CH2C(O)CHC(CH2)O(a) → CH2C(O)CHC(CH)O(a) + H(a) on the Ru(0001) facet by r2SCAN+rVV10//rev-vdW-DF2 (remark: not checked against measurements) => surface reaction energy ΔE, each adsorbate in its own cell 0.42 eV
reaction Al(C2H5)(Cp)* → Al(Cp)* + C2H5* on Al/Sc-terminated Al3Sc(111) by r2SCAN+rVV10//rev-vdW-DF2 (remark: this method puts whole depositions too far uphill) => surface reaction energy ΔE, each adsorbate in its own cell -0.28 eV
reaction MoO2(acac)* → MoO(acac)* + O* on Mo(321), acac: acetylacetonate by rev-vdW-DF2 (remark: this method puts whole depositions too far uphill) => surface reaction energy ΔE, each adsorbate in its own cell -0.87 eV
methylated amorphous SiO2 (a model of SiOCH), with 2.8 Si-CH3 and 1.4 OH per nm², reaction [CHO2]* + Ru(tmm)(CO)3 → [CHO2]Ru(tmm)(CO)2* + CO (Ru(tmm)(CO)3 = tricarbonyl(trimethylenemethane)ruthenium) at a full inhibitor layer of HCOOH (bound by HCOOH + OH* → CHO2* + H2O; 1.4 per nm²), 1.45 nm² cell by ωB97M-V//r2SCAN+rVV10 (remark: not checked against measurements; one patch of a glass that a learned potential made; the slab may have a lower form) => ΔE_rxn (separated reactants → adsorbed products) 0.81 eV, overall energy change of reaction from isolated reactants to isolated products 0.90 eV